First-principles data

ordered Cd0.5Zn0.5S0.875Te0.125 [Pm]
functional: evGW@r²SCAN
computed maximum gap around the Fermi energy: 1.650 eV
computed energy separation between the highest filled and lowest empty states: 1.650 eV

In2GaP2As [Cm], neutral In vacancy (site 1 of 4), 36-atom cell
functional: RS-DDH
computed maximum gap around the Fermi energy: 0.453 eV
M_tot per cell: 3 Bohr magnetons
largest single-site spin moment (m_max): 0.278 Bohr magnetons